Calculated properties

Compound	Space group	Theory	Theoretical band gap [eV]	experimental value
pyrite-type GeO2	-	SCAN+rVV10	1.80	GeO2 (amorphous): optical gap 5.63 eV
In3BN2P2	No. 6	r²SCAN	0.00	-
Fe7Co	No. 166	HISS	0.00	-
NaBeP	No. 194	LDA	1.30	-